Simulation summary

compound & space group & case & expt. & method & remark & result \\
\hline
PtPdS4 & C2/m & P substituting for S (next to 2 Pd and 1 Pt), 1 in 24 & - & HSE06+D3(BJ) & - & calculated widest gap near the Fermi level 0.758 eV; calculated gap between filled and empty levels 0.000 eV \\
tetragonal SnZn3Pt4Ca2 & P-4m2, tetragonal & In_Zn (5-fold site), 1 of 12 replaced & - & SOGGA & - & density of states within about 0.4 eV of the Fermi level 0.361 states/eV per atom \\
Cr2Se3 & P-31c & Pt substituting for Cr (site 2 of 3), 1 in 16 & - & DFT-r2SCAN & - & lattice constant a 6.346 Å; lattice constant c 11.77 Å; mean distance from the doped site to its 6 nearest neighbours 2.562 Å; change in volume per atom 0.174 % \\
tetragonal Cu2ZrCa & P4/mmm, tetragonal & neutral V_Cu, relative to the pure elements, supercell of 32 atoms & - & DFT-r2SCAN & - & formation energy 0.96 eV \\
MgZrRuRh & F-43m & - & - & DFT-HSE06 & doubtful: it includes the strain energy of another functional's geometry & formation energy -0.74 eV/atom \\
RbAgS3 & C2/c & - & - & DFT-HSE06 & - & volume 29.6 Å³/atom \\
CuPd2Ca2 & - & (100)-oriented film, thickness ≈ 7 Å, indices referred to the ordered cell, Ba substituted for the outermost Ca & - & DFT-r2SCAN & - & density of states within about 0.2 eV of the Fermi level 0.370 states/eV per atom \\
In4GaP3Sb2 & F222 & Sn substituting for Sb, 1 in 6 & - & DFT-HSE06 & - & calculated widest gap near the Fermi level 0.212 eV; calculated gap between filled and empty levels 0.000 eV \\
orthorhombic Co2La5Te & Fmmm, orthorhombic & I_Te, 1 of 4 replaced & - & DFT-PBEsol & doubtful: the cells may differ in a second way, such as a distortion that only some of them made, so their differences needn't come from the stated change & density of states within about 0.4 eV of the Fermi level 1.039 states/eV per atom \\
tetragonal CuIr4La2Si3 & P-4m2, tetragonal & - & - & MS-B86bl & - & density of states within about 0.4 eV of the Fermi level 0.500 states/eV per atom \\
orthorhombic MgBaGe & Cmcm, orthorhombic & - & - & HSEsol & - & calculated band gap 0.20 eV \\
MgPd2Cu & I4/mmm & - & - & DFT-HSE06 & - & density of states within about 0.4 eV of the Fermi level 0.178 states/eV per atom \\
tetragonal GaAgMg2S4(100) surface & I-42m, tetragonal & film 11.4 angstroms in thickness & - & DFT (LDA) & - & electron affinity 4.82 eV \\
trigonal Zn3Cd2MgS6 & P31m, trigonal & - & - & DFT-PBEsol & - & longitudinal speed of sound in a polycrystal 4.896 km/s; transverse speed of sound in a polycrystal 2.388 km/s; elastic Debye temperature 287.1 K \\
tetragonal GeP & I4mm & (110) surface, 12.5 Å film & - & HISS & doubtful & work function 4.58 eV \\
cubic SrTiO3 & Pm-3m & - & band gap 3.2 eV (298 K) & HISS & - & calculated widest gap near the Fermi level 4.111 eV; calculated gap between filled and empty levels 4.111 eV \\